Computed values

Within CCSD(T)//ωB97X-D3(BJ), the gas-phase dissociative electron attachment e⁻ + InCl2(NH2) → InCl(NH2) + Cl⁻ (remark: not checked against measurements) is found to have a thermochemical onset at 0 K of 0.33 eV.
Within PBE0-D3(BJ)//ωB97X-D3(BJ), the gas-phase dissociative ionization e⁻ + ZnH(SMe) → Zn(SMe)⁺ + H + 2 e⁻ (remark: not checked against measurements) is found to have a thermochemical onset at 0 K of 10.95 eV.